Calculated properties

| formula | system | functional | remark | segregation energy from a substitutional site in bulk Ag (negative if bound) [eV] |
|---|---|---|---|---|
| Ag(Cl) Σ11 (113)/[1-10] symmetric tilt grain boundary, fcc Ag host with Cl at the boundary | most stable interstitial site, one solute atom per 0.70 nm² | r2SCAN meta-GGA | this method missed its lab check | 1.09 |